First-principles data

crystal	system	method	remark	segregation energy relative to a substitutional site in bulk Mo (negative = favorable segregation) [eV]
Cr at the Σ13 (510)[001] STGB in bcc Mo	substitutional at the most compressed Mo site, one solute per 0.76 nm²	r2SCAN	this method missed its lab check	-0.39